MgCdGe2P4 (space group I-4, #82), (001) slab, terminated by a half layer of P over MgGe, from the bulk band edges by HSE06 → ionization potential 5.86 eV
Mg2ZnSeS2 (space group Cmc2_1, #36), (100) slab, terminated by ZnSe over S, from the bulk band edges by r2SCAN → E_vac − E_CBM 3.46 eV
Cd4TeSe3 (space group Pmm2, #25), missing Se atom (VSe), 2g site at (0, 0.26, 0.78), under growth conditions most favorable to the defect by r2SCAN+rVV10 with HSE06 band edges (remark: further charges may be stable) → formation energy in the +2 charge state with the Fermi level at the valence band maximum 0.06 eV, formation energy in the +1 charge state with the Fermi level at the valence band maximum 1.25 eV, formation energy in the 0 charge state with the Fermi level at the valence band maximum 1.62 eV
wurtzite indium(III) antimonide, (21-30) slab, terminated by InSb over InSb by r2SCAN+rVV10 → surface relaxation Δz of the outer In atoms (relative to the slab center, outward positive) -0.67 Å, surface relaxation Δz of the outer Sb atoms (relative to the slab center, outward positive) 0.24 Å
K-phase YSiO2N (space group C2/c), C on N's site, site 8f at 0.04 0.05 0.87 by r2SCAN with HSE06 band edges (remark: By its imaginary polar vibration the perfect crystal would distort at 0 K, and these numbers are for the undistorted form) → charge-state transition level (3+/2+) referenced to the VBM 1.27 eV, charge-state transition level (3+/2+) under the CBM 4.50 eV, charge-state transition level (0/1−) referenced to the VBM 2.40 eV, charge-state transition level (0/1−) under the CBM 3.37 eV
LiNbO2 (space group P63/mmc), neutral Nb vacancy, Nb-rich by r2SCAN → unrelaxed formation energy E_f 5.69 eV, net magnetic moment change Δμ 1 Bohr magnetons
CsK2 (space group P6_3/mmc, #194), (10-11) slab, terminated by Cs over K and, on the other side, terminated by Cs over 2 K by r2SCAN → avg. surface energy γs 0.11 J m-2, mean tensile surface stress averaged over in-plane directions 0.0 N/m
Sr3Al2Sn2 (space group Immm, #71), (001) slab, terminated by Sr over Sn by r2SCAN → tensile surface stress τ averaged over in-plane directions 0.6 N/m
BaGaF5 (space group P212121), S on F's site, site 4a at 0.02 0.86 0.0 by HSE06 (remark: further charges may be stable) → charge-state transition level (3+/1+) referenced to the VBM 2.77 eV, charge-state transition level (3+/1+) under the CBM 5.77 eV, charge-state transition level (1+/0) referenced to the VBM 3.74 eV, charge-state transition level (1+/0) under the CBM 4.80 eV, charge-state transition level (0/1−) referenced to the VBM 4.23 eV, charge-state transition level (0/1−) under the CBM 4.30 eV
Cu2GaAlTe4 (space group I-42m, #121), (101) slab, terminated by Ga over Te, from the bulk band edges by r2SCAN+rVV10 → E_vac − E_CBM 4.39 eV
MgZnSe2 (space group Cm, #8), native Se interstitial (Se_i), in the growth regime where the defect forms most readily by r2SCAN+rVV10 with HSE06 band edges → formation energy with the Fermi level at midgap 1.70 eV
BaZr(BO3)2 (barium zirconium borate) (space group R-3, #148), missing Zr atom (VZr) by r2SCAN with HSE06 band edges → number of unpaired electrons (q = +3) 1, number of unpaired electrons (q = +2) 0.00, number of unpaired electrons (q = 0) 0.00, number of unpaired electrons (q = -2) 0.00, number of unpaired electrons (q = -3) 1, number of unpaired electrons (q = -4) 0.00